Computed values

Compound & Space group & System & Functional & Remark & Result \\
\hline
AlPt2Ta & P4/mmm & - & DFT-PBEsol & - & θD from the mean sound velocity 280.6 K \\
Al3InP2Sb2 & Cm & under biaxial strain of -2% in the (001) plane & evGW@r2SCAN & - & computed direct band gap 1.874 eV \\
Al2Nb & Pmmn & - & DFT-PBEsol & - & atomic volume 16.7 Å3/atom \\
Pt2NbS3Se3 & P3m1 & - & r2SCAN+D3(BJ) & without LO-TO splitting & highest phonon wavenumber at q = 0 (without LO–TO splitting) 340 cm^-1 \\
WV4Ti & F-43m & - & DFT-r2SCAN & - & lowest optical phonon frequency at Γ (imaginary shown as negative) 147.3 cm^-1 \\
Pt2RhSc & P4/mmm & +2% [100] uniaxial strain & DFT-PBEsol & - & atomic volume 15.2 Å3/atom \\
Y2InSn & Amm2 & - & optB88-vdW & doubtful: it includes the strain energy of another functional's geometry & enthalpy of formation -0.67 eV atom⁻¹ \\
Cd4Zn2Se2Te3S & P1 & +2% biaxial strain in the (100) plane, other dimensions held & DFT-PBEsol & - & strain energy Es 7.853 meV atom⁻¹; mean in-plane normal stress in the tension-positive convention 2.139 GPa \\
BiNi4Mn4Sb3 & P-43m & - & TM & doubtful: it includes the strain energy of another functional's geometry & enthalpy of formation -0.18 eV atom⁻¹ \\
HgMgS2 & Cm & - & MACE-MPA-0 (machine-learned potential) & without LO-TO splitting & highest phonon wavenumber at q = 0 (without LO–TO splitting) 313 cm^-1 \\
Hf2BiNaO6 & R3 & +2% [11-20] uniaxial strain & HSE06+BSE & - & refractive index at 589 nm including excitonic effects 2.334 \\
BaBi2O6 & P-31m & - & DFT-PBEsol & doubtful & directionally averaged hole effective mass (harmonic mean) 3.991 m_e \\
AgZnCa4 & I422 & - & PET-OMat-S (machine-learned potential) & - & atomic volume 31.3 Å3/atom \\
NbAlO4 & Cmmm & +3% [100] uniaxial strain & SCAN & - & strain energy Es 15.92 meV atom⁻¹; uniaxial stress (tension positive) 16.84 GPa \\
Ruddlesden-Popper SnBa2O4 & I4/mmm & +4.5% shear deformation between [001] and [100] & rigid-ion Morse (force field) & - & strain energy Es 3.151 meV atom⁻¹; shear stress component 1.372 GPa \\
AlFe4VSi2 & R-3m & under biaxial strain of -0.75% in the (10-10) plane & r2SCAN+rVV10 & - & strain energy Es 2.128 meV atom⁻¹; mean in-plane normal stress in the tension-positive convention -4.366 GPa \\